Computed values

PET-OMAD-S (machine-learned potential) run on Cs2CuScCl6 (P-3m1), on the lattice of Cs2CuAlCl6 finished: lowest zone-centre optic mode frequency (negative when imaginary) = -29.50 cm⁻¹